DFT results

SiN0.111 glass (mass density 2.432 g cm⁻³) / r2SCAN+rVV10 (remark: a learned potential made the glass; this method failed its lab check; its conductivities tend to be low) / harmonic (Allen-Feldman) thermal conductivity at 600 K 0.819 W m-1 K-1
Hf-doped ZnO glass (20 cation % Hf) / r2SCAN+rVV10 (remark: a learned potential made the glass; this method failed its lab check; its conductivities tend to be low) / harmonic (Allen-Feldman) thermal conductivity at 100 K 0.432 W m-1 K-1 / harmonic (Allen-Feldman) thermal conductivity at 150 K 0.561 W m-1 K-1 / harmonic (Allen-Feldman) thermal conductivity at 200 K 0.650 W m-1 K-1 / harmonic (Allen-Feldman) thermal conductivity at 250 K 0.712 W m-1 K-1 / harmonic (Allen-Feldman) thermal conductivity at 400 K 0.805 W m-1 K-1 / harmonic (Allen-Feldman) thermal conductivity at 500 K 0.832 W m-1 K-1